Calculated properties

MgRhPuO6 (space group P-31c)
functional: r²SCAN+U
field gradient Vzz (Mg): -0.128 ×10²¹ V/m²
field gradient's asymmetry (Mg): 0.00
quadrupole coupling size (Mg): 0.616 MHz
highest NQR line (Mg): 0.185 MHz
field gradient Vzz (Rh): -3.92 ×10²¹ V/m²
field gradient's asymmetry (Rh): 0.00

Fe2Co3 (space group C2/m)
functional: r2SCAN
field gradient Vzz (Fe): -1.07 ×10²¹ V/m²
field gradient's asymmetry (Fe): 0.92

Rh2ZrSn (space group I4/mmm)
functional: r2SCAN
field gradient Vzz (Rh): -4.89 ×10²¹ V/m²
field gradient's asymmetry (Rh): 0.00
field gradient Vzz (Zr): -1.36 ×10²¹ V/m²
field gradient's asymmetry (Zr): 0.00
quadrupole coupling size (Zr): 5.79 MHz
highest NQR line (Zr): 1.74 MHz

RbSnGeTe3 (space group Cmcm)
functional: r²SCAN+rVV10
field gradient Vzz (Ge): 4.89 ×10²¹ V/m²
field gradient's asymmetry (Ge): 0.17
quadrupole coupling size (Ge): 23.2 MHz
highest NQR line (Ge): 3.85 MHz

Ni5B2P (space group I4/mcm)
functional: r2SCAN
field gradient Vzz (B): -0.10 ×10²¹ V/m²
field gradient's asymmetry (B): 0.00
quadrupole coupling size (B): 0.094 MHz
highest NQR line (B): 0.047 MHz
field gradient Vzz (P): 3.49 ×10²¹ V/m²
field gradient's asymmetry (P): 0.00

CaMnTi2O6 (space group P42mc)
functional: r²SCAN+U
field gradient Vzz (Ti): -1.82 ×10²¹ V/m²
field gradient's asymmetry (Ti): 0.59
quadrupole coupling size (Ti): 10.9 MHz
highest NQR line (Ti): 2.24 MHz

Sr2YWO6 (space group C2/m)
functional: r²SCAN+U
field gradient Vzz (Sr): -3.57 ×10²¹ V/m²
field gradient's asymmetry (Sr): 0.13
quadrupole coupling size (Sr): 26.3 MHz
highest NQR line (Sr): 4.38 MHz
field gradient Vzz (Y): 4.11 ×10²¹ V/m²
field gradient's asymmetry (Y): 0.90

CaGeP (space group P4/nmm)
functional: r2SCAN
field gradient Vzz (Ca): 3.47 ×10²¹ V/m²
field gradient's asymmetry (Ca): 0.00
quadrupole coupling size (Ca): 3.42 MHz
highest NQR line (Ca): 0.733 MHz
field gradient Vzz (Ge): -15.9 ×10²¹ V/m²
field gradient's asymmetry (Ge): 0.00

ScGa3Al2 (space group Cmmm)
functional: r2SCAN
field gradient Vzz (Sc): 0.22 ×10²¹ V/m²
field gradient's asymmetry (Sc): 0.14
quadrupole coupling size (Sc): 1.16 MHz
highest NQR line (Sc): 0.249 MHz
field gradient Vzz (Al): 0.81 ×10²¹ V/m²
field gradient's asymmetry (Al): 0.74

SnNb3Se6 (space group P6322)
functional: r2SCAN
field gradient Vzz (Sn): 0.07 ×10²¹ V/m²
field gradient's asymmetry (Sn): 0.00
field gradient Vzz (Se): 6.97 ×10²¹ V/m²
field gradient's asymmetry (Se): 0.39

NaSiON (space group Pca21)
functional: r2SCAN
field gradient Vzz (Na): -0.74 ×10²¹ V/m²
field gradient's asymmetry (Na): 0.90
quadrupole coupling size (Na): 1.87 MHz
highest NQR line (Na): 1.05 MHz
field gradient Vzz (Si): -2.46 ×10²¹ V/m²
field gradient's asymmetry (Si): 0.31

PdAuGe2 (space group P21/m)
functional: r2SCAN
field gradient Vzz (Pd): 2.57 ×10²¹ V/m²
field gradient's asymmetry (Pd): 0.55
quadrupole coupling size (Pd): 40.9 MHz
highest NQR line (Pd): 11.7 MHz

La2InGa3 (space group Fmmm)
functional: r2SCAN
field gradient Vzz (In): -2.38 ×10²¹ V/m²
field gradient's asymmetry (In): 0.13
quadrupole coupling size (In): 44.3 MHz
highest NQR line (In): 7.38 MHz

Mg2PdCuGe2 (space group Ibam)
functional: r2SCAN
field gradient Vzz (Ge): -4.00 ×10²¹ V/m²
field gradient's asymmetry (Ge): 0.31
quadrupole coupling size (Ge): 19.0 MHz
highest NQR line (Ge): 3.14 MHz

Y2PtCu (space group Pmn21)
functional: r2SCAN
field gradient Vzz (Cu): -4.95 ×10²¹ V/m²
field gradient's asymmetry (Cu): 0.60
quadrupole coupling size (Cu): 26.3 MHz
highest NQR line (Cu): 13.9 MHz

SrNiO3 (space group Pm-3m)
functional: r²SCAN+U
field gradient Vzz (Sr): 0.00 ×10²¹ V/m²
field gradient Vzz (Ni): 0.00 ×10²¹ V/m²
field gradient Vzz (O): 14.7 ×10²¹ V/m²
field gradient's asymmetry (O): 0.00
quadrupole coupling size (O): 9.12 MHz
highest NQR line (O): 2.74 MHz

Ba2Co2Ge2N (space group P-1)
functional: r2SCAN
field gradient Vzz (N): -2.56 ×10²¹ V/m²
field gradient's asymmetry (N): 0.76
quadrupole coupling size (N): 1.27 MHz
highest NQR line (N): 1.19 MHz

Mo2Rh9Ir (space group P-1)
functional: r2SCAN
field gradient Vzz (Mo): 1.80 ×10²¹ V/m²
field gradient's asymmetry (Mo): 0.71
quadrupole coupling size (Mo): 0.957 MHz
highest NQR line (Mo): 0.266 MHz

SrMg2CoGa (space group P4/mmm)
functional: r2SCAN
field gradient Vzz (Sr): -1.00 ×10²¹ V/m²
field gradient's asymmetry (Sr): 0.00
quadrupole coupling size (Sr): 7.41 MHz
highest NQR line (Sr): 1.24 MHz
field gradient Vzz (Mg): -3.17 ×10²¹ V/m²
field gradient's asymmetry (Mg): 0.41

AmZnPO (space group R-3m)
functional: r2SCAN
field gradient Vzz (O): -0.78 ×10²¹ V/m²
field gradient's asymmetry (O): 0.00
quadrupole coupling size (O): 0.482 MHz
highest NQR line (O): 0.145 MHz

Sr2Ni4SnSb3 (space group P-4m2)
functional: r2SCAN
field gradient Vzz (Sr): 1.53 ×10²¹ V/m²
field gradient's asymmetry (Sr): 0.72
quadrupole coupling size (Sr): 11.3 MHz
highest NQR line (Sr): 1.80 MHz
field gradient Vzz (Sn): -18.2 ×10²¹ V/m²
field gradient's asymmetry (Sn): 0.00

La3Ru2Zn9 (space group Immm)
functional: r2SCAN
field gradient Vzz (Ru): -3.95 ×10²¹ V/m²
field gradient's asymmetry (Ru): 0.71
quadrupole coupling size (Ru): 43.9 MHz
highest NQR line (Ru): 12.2 MHz

Ca3CdBr6Cl2 (space group C2/m)
functional: r²SCAN+rVV10
field gradient Vzz (Cd): -1.84 ×10²¹ V/m²
field gradient's asymmetry (Cd): 0.79
field gradient Vzz (Cl): -4.85 ×10²¹ V/m²
field gradient's asymmetry (Cl): 0.64
quadrupole coupling size (Cl): 9.58 MHz
highest NQR line (Cl): 5.11 MHz

La6PdSn2 (space group P-62m)
functional: r2SCAN
field gradient Vzz (Pd): 10.0 ×10²¹ V/m²
field gradient's asymmetry (Pd): 0.27
quadrupole coupling size (Pd): 160 MHz
highest NQR line (Pd): 47.3 MHz
field gradient Vzz (Sn): 3.15 ×10²¹ V/m²
field gradient's asymmetry (Sn): 0.32